When Ta on Hf's site next to Y on Zr's site in HfZrO4 in Pc (polar orthorhombic phase, Hf and Zr in alternate (001) planes, charge +1, spin 1/2, about C1 symmetry, nucleus: Ta with 7 O at 1.92 to 2.26 Å, part of the defect, 4.84 Å from the atom with the most spin) is calculated with DFT-HSE06 (remark: transition-metal guests' couplings missed their lab check; a lower, rearranged state exists; the PAW potential made test molecules' isotropic parts too large; the isotropic part lacks core polarization; in a test radical the isotropic part was over 25% off the all-electron value), the isotropic hyperfine coupling constant of ¹⁸¹Ta is 0.27 MHz.